crystal	case	method	share of the named motion in the band [%]
Q³ α-cristobalite SiO2(101) surface (4.9 SiOH nm⁻²)	band of the rock of CH3 bonded to Si (mixed with the antisymmetric Si-C stretch of CH3 bonded to Si; the 2nd highest in wavenumber of 3 such; 2 modes per cell) at the reacting site before the step O-SiMe3* + InMe3 → O-InMe2* + SiMe4 (earlier: SiMe3(NMe2) binds at O-H and loses NMe2 as HNMe2), 1.6 nm² per periodic cell	r2SCAN+rVV10	58